DFT results

initially clean β-Si3N4(10-10) with 3.0 N/nm² replaced by F (3 F per N), 1.32 nm² cell by r2SCAN+rVV10 (remark: a rebuilt layer, which a real surface needn't reach) -> nbb,broken per simulation cell 3
clean p(2×2)-reconstructed Si(100) surface with asymmetric (buckled) dimers after uptake of 10.2 F atoms/nm², 1.18 nm² cell by r2SCAN+rVV10 (remark: a rebuilt layer, which a real surface needn't reach) -> nbb,broken per simulation cell 2
initially bare Al(100), after adsorbing 25.1 H per nm², 1.27 nm² cell by r2SCAN+rVV10 (remark: a rebuilt layer, which a real surface needn't reach) -> nbb,broken per simulation cell 22